Calculated properties

[rev-vdW-DF2] Si(110) slab with H atoms on the remaining surface sites, band of the Ge-H stretch of GeH3 bonded to Si (one mode per cell) at the reacting site after the step GeH4(g) → GeH3* + H* (at two bonded surface atoms (bare Si and bare Si)), 1.3 nm² surface cell (remark: not checked against measurements; the product may have lower forms): infrared intensity I_⊥ (per cell, field perpendicular to the surface plane) = 0.0 km/mol
[DFT (PBEsol)] bare m-HfO2(-111), band of the Mo-O stretch of O bonded to Hf and Mo (the lower in wavenumber of 2 such; one mode per cell) at the reacting site after the step MoO2Cl2 → MoO2Cl* + Cl*, 1.3 nm² surface cell (remark: not checked against measurements; the product may have lower forms): infrared intensity I_⊥ (per cell, field perpendicular to the surface plane) = 19 km/mol
[r²SCAN+rVV10] hydroxylated α-Al2O3(0001) slab bearing 15.3 bridging OH per square nanometer of surface, band of the bend of OH bonded to two Al and Hf (the higher in wavenumber of 2 such; 2 modes per cell) at the reacting site after the step O-H* + HfCl4 → O-HfCl3* + HCl, 1.4 nm² surface cell (remark: not checked against measurements; the product may have lower forms): infrared intensity I_⊥ (per cell, field perpendicular to the surface plane) = 110 km/mol
[r²SCAN+rVV10] β-Si3N4(0001) with surface densities of 6.0 nm⁻² for NH2 and 6.0 nm⁻² for NH, band of the scissor of NH2 bonded to Mo (one mode per cell) at the reacting site after the step N-MoF5* + NH3 → N-MoF4(NH2)* + HF (earlier: MoF6 binds at N-H and loses F as HF; one surface proton had also moved), 1.5 nm² surface cell (remark: not checked against measurements; the product may have lower forms): infrared intensity I_⊥ (per cell, field perpendicular to the surface plane) = 11 km/mol
[rev-vdW-DF2] amorphous SiO2 surface with 4.1 OH groups per nm², band of the bend of CH bonded to two C (the 3rd highest in wavenumber of 6 such; 2 modes per cell) at the reacting site after the step O-H* + SiPh(OMe)3 → O-SiPh(OMe)2* + MeOH, 1.5 nm² surface cell (remark: not checked against measurements; one small patch, and a learned potential made the glass; the product may have lower forms): infrared intensity I_⊥ (per cell, field perpendicular to the surface plane) = 0.0 km/mol
[DFT (PBEsol)] Ge(100)-(2×1) surface made up of H–Ge–Ge–OH dimers with all OH groups on one side of the row, band of the bend of OH bonded to Ge (the lower in wavenumber of 2 such; one mode per cell) at the reacting site after the step O-H* + HfCl4 → O-HfCl3* + HCl, 1.3 nm² surface cell (remark: not checked against measurements; the product may have lower forms; rough, from few k-points): in-plane IR intensity per cell (x + y) = 150 km/mol
[r²SCAN+rVV10] otherwise H-covered 3C-SiC(001)-2×1, band of the bend of SiH bonded to two C and Si (the higher in wavenumber of 2 such; one mode per cell) at the reacting site before the step C2H2(g) → C2H2* (at the two atoms of one dimer (bare Si and bare Si)), 1.5 nm² surface cell (remark: not checked against measurements; less sure, as it couples to atoms that were held): infrared intensity I_⊥ (per cell, field perpendicular to the surface plane) = 0.0 km/mol